DFT results

O3Sr2V (P-3m1) | PBEsol+DMFT (remark: not the ground state) | largest lasting moment of a d shell in the paramagnet: 2.934 μB | largest instantaneous moment of a d shell: 3.006 μB
AsBa2SbSn (P2_1/m) | optPBE-vdW | formation energy: -0.9 eV/atom